Calculated properties

crystal, system, method, remark, in-plane IR intensity per cell (x + y) [km/mol]
OH-terminated α-cristobalite SiO₂(101) with 4.9 single Si-OH groups per nm², "band of the Si-O stretch of OH bonded to Si (mixed with the motion of the slab's own bonds; the lower in wavenumber of 2 such; 2 modes per cell) at the reacting site after the step O-H* + SiMe3(NEt2) → O-SiMe2(NEt2)* + CH4, cell area 1.6 nm²", DFT-PBEsol, "not checked against measurements; the product may have lower forms; rough, from few k-points", 280